Formula	System	Functional	Remark	Transition level above valence band (-1/-2) [eV]	Transition level below conduction band (-1/-2) [eV]
α-germanium	substitutional Al atom adjacent to a substitutional N atom, spin magnetic moments of 1 and 0 μB in charge states -1 and -2, respectively	HSE06	one charge is never the lowest (negative U)	0.52	0.27